Computed values

the monoclinic RuZnO₄(001) surface (P2/c, No. 13) (top layer O, then O) was studied in r2SCAN meta-GGA, where its local magnetic moment of the topmost Ru atoms equals 0.44 μB.
the trigonal Nb₆Mg₃O₁₁(101̄0) surface (P3̄m1, No. 164) (top layer a half layer of O, then MgO) was studied in r2SCAN meta-GGA, where its direction-averaged surface stress (tensile positive) equals -0.7 N/m.
Ga_Be in zinc-blende beryllium monosulfide (F4̄3m, No. 216) was studied in r2SCAN with HSE06 band edges (remark: further charges may be stable), where its unpaired electron count at charge +1 equals 0.00 and its unpaired electron count at charge 0 equals 1.
Within PBE0, the Sn_Hf–Ta_Hf complex in monoclinic hafnium dioxide is found to have a (-1/+1) thermodynamic transition level above the valence band edge of 4.68 eV.
V_Zn in orthorhombic ordered Cd₀.₅Zn₀.₅O (Pna2₁, No. 33) (growth conditions most conducive to defect formation) was studied in r2SCAN with HSE06 band edges (remark: further charges may be stable), where its ΔH_f (E_F = E_VBM + E_g/2) equals 4.59 eV.
Within r2SCAN+rVV10, the (100) surface of HgIn4Te3 (Pmn21) (ending in half a plane of Te over In) is found to have a direction-averaged surface stress (tensile positive) of 0.9 N/m.
C_O in alpha-tristrontium phosphate (R3̄m, No. 166) (Wyckoff 6c, x = 0, y = 0, z = 0.33) was studied in HSE06 hybrid DFT (remark: further charges may be stable), where its (+1/+4) thermodynamic transition level above the valence band edge equals 2.15 eV, its (+1/+4) thermodynamic transition level below the conduction band edge equals 5.29 eV, its (0/+1) thermodynamic transition level above the valence band edge equals 3.25 eV, its donor ionization energy (0/+1) equals 4.19 eV, its acceptor ionization energy (-1/0) equals 4.17 eV and its (-1/0) thermodynamic transition level below the conduction band edge equals 3.27 eV.
Within r2SCAN+rVV10, PdO2 (P63mc) is found to have a layer thickness between outermost atomic planes of 1.96 Å, a monolayer strain on release from the crystal of -0.5 %, a layer-to-layer distance in the crystal of 4.19 Å and a d_min (interlayer, atom to atom) of 2.86 Å.
Within HSE06 hybrid DFT, the tetragonal Al₅AgSe₈(001) surface (P4̄2m, No. 111) (top layer a half layer of Ag, then 2 Se, from the bulk band edges) is found to have a CBM depth below vacuum of 3.4 eV.
Within r2SCAN meta-GGA, the trigonal Zr₂N₂S(101̄0) surface (P3̄m1, No. 164) (top layer a half layer of S, then ZrN) is found to have a surface energy of 1.5 J/m².
Within r2SCAN+rVV10, monoclinic La₂NI₂Br (C2/m, No. 12) is found to have an energy of exfoliation of 17.0 meV/Å^2, an energy per atom required to isolate a layer from the bulk of 64 meV/atom and a depth of the monolayer valence band maximum below the vacuum level of 6.21 eV.
Within HSE06 hybrid DFT, the orthorhombic CuYCaSe₃(011) surface (Cmcm, No. 63) (top layer Cu, then Se, from the bulk band edges) is found to have a CBM depth below vacuum of 4.3 eV.
The Al_Si–Zr_Si complex in low quartz (silicon(IV) oxide) was studied in HSE06 hybrid DFT, where its complex binding energy (positive if bound) for Al_Si⁰ + Zr_Si⁰ → (Al_Si-Zr_Si)⁰ equals 0.16 eV and its complex binding energy (positive if bound) for Al_Si⁻¹ + Zr_Si⁰ → (Al_Si-Zr_Si)⁻¹ equals -0.14 eV.
the triclinic Nb₂Cu₃O₈(112) surface (P1̄, No. 2) (top layer O, then O) was studied in r2SCAN meta-GGA, where its outward shift δz of outer O atoms with respect to mid-slab equals 0.12 Å.
N on S's site in CsDyS4 (P4/nbm) was studied in HSE06 hybrid DFT (remark: further charges may be stable; 4f levels left out), where its acceptor ionization energy (-1/0) equals 0.71 eV and its (-1/0) thermodynamic transition level below the conduction band edge equals 1.28 eV.
Within r2SCAN with HSE06 band edges, Ta vacancy in Sr4RhTaO8 (Cmmm) (in the growth that favours it most) (remark: further charges may be stable) is found to have a ΔH_f (E_F = E_VBM + E_g/2) of 0.19 eV.